Computed values

- SnAg2Au3 (R32): GGA-PBEsol (remark: without LO-TO splitting) highest-frequency Γ mode without LO–TO splitting 152 cm-1
- AlCoNi (Cmcm): HSE (remark: doubtful; without LO-TO splitting) highest-frequency Γ mode without LO–TO splitting 356 cm-1